DFT results

| compound | space group | functional | bulk modulus B [GPa] |
|---|---|---|---|
| MgIr2Sn2 | P-3m1 | r²SCAN | 140 |
| Rh6CuIn5 | C2/m | PBEsol | 180 |
| BiIn3S6 | C2/m | r2SCAN+rVV10 | 35 |
| Tl23Cu8MoBr48 | P-1 | r2SCAN+U+rVV10 | 27 |